r2SCAN+rVV10 run on Ba2PdH4 [I4/mmm] finished: bulk modulus = 34 GPa
r2SCAN run on Sc3Si2 [P4/mbm] finished: bulk modulus = 95 GPa
r2SCAN run on Pa2CuAu3 [P6/mmm] finished: bulk modulus = 135 GPa
r2SCAN+rVV10 run on Na2ZnH2Te [Pnma] finished: bulk modulus = 25 GPa
r2SCAN run on Ca2NiAlO5 [Ima2] finished: bulk modulus = 147 GPa
r2SCAN run on Pb2MoO5 (dilead molybdate) [C2/m] finished: bulk modulus = 35 GPa
r2SCAN+rVV10 run on SnTa2SeS4 [P2_1/c] finished: bulk modulus = 44 GPa
r2SCAN run on Sc18Hf4Zn41 [P1] finished: bulk modulus = 89 GPa
r2SCAN run on ZnAl2TiN4 [Pc] finished: bulk modulus = 191 GPa
r2SCAN+rVV10 run on RbWO3 [P6_3/mmc] finished: bulk modulus = 115 GPa
r2SCAN run on Sc3Ti3N5 [Pmmm] finished: bulk modulus = 216 GPa
r2SCAN run on LaHgSn2P2 [P-3m1] finished: bulk modulus = 37 GPa